Calculations on WMo4C5 in Amm2 (+1.6% biaxial strain in the (001) plane) with DFT-PBEsol yield a volume of 10 Å³/atom.

Calculations on Ga<sub>4</sub>N<sub>2</sub>PAs in Pm with revTPSS (remark: doubtful: it includes the strain energy of another functional's geometry) yield a formation energy of -0.1 eV/atom.